First-principles data

crystal	space group	system	method	remark	surface energy [J/m^2]
Y5Zn	P4/mmm	(110) surface, 5.0 Å film	r2SCAN	doubtful: it includes the strain energy of another functional's geometry	1.00